DFT results

Co2Si deposited on SiGe(001) | r²SCAN | interface energy per unit area: 0.993 J m-2
HfN deposited on CdZnTe2(001) | r²SCAN | interface energy per unit area: 0.658 J m-2
LaSi2 on BP(001) | r²SCAN | interface energy per unit area: 0.188 J m-2
LaSi deposited on AlAs(110) | r²SCAN | interface energy per unit area: -0.693 J m-2
In on Ga2AsP(001) | r²SCAN | interface energy per unit area: 0.362 J m-2
YSi deposited on InGaP2(001) | r²SCAN | interface energy per unit area: -1.41 J m-2
YSi deposited on In2AsP(001) | r²SCAN | interface energy per unit area: -0.331 J m-2
Ca5Ge3 deposited on Ge(001) | r²SCAN | interface energy per unit area: 0.130 J m-2
Nb deposited on GaAs(110) | r²SCAN | interface energy per unit area: -0.182 J m-2
HfSi on Cd2SeTe(110) | r²SCAN | interface energy per unit area: 0.675 J m-2
La5Si3 deposited on Ge(001) | r²SCAN | interface energy per unit area: -0.726 J m-2
NiGe on SiGe(110) | r²SCAN | interface energy per unit area: 1.07 J m-2